| Compound | Space group | Case | Functional | Remark | Core-level O 1s binding-energy shift (relative to the same site in the perfect crystal) [eV] | Core-level O 1s binding-energy shift (relative to the mean over O's sites in the perfect crystal) [eV] |
|---|---|---|---|---|---|---|
| HfO4Zr | No. 7 | substitutional C on the O site (C_O), polar orthorhombic phase, Hf and Zr in alternate (001) planes, charge +2, on the O site with 2 Hf at 2.12 to 2.24 Å and 2 Zr at 2.15 to 2.26 Å, atom: O with 1 C at 1.50 Å, 2 Zr at 2.14 to 2.35 Å and 1 Hf at 2.26 Å, 1.5 Å from the defect | PBEsol ΔSCF on r2SCAN geometries | such values missed their lab check | 1.96 | 1.74 |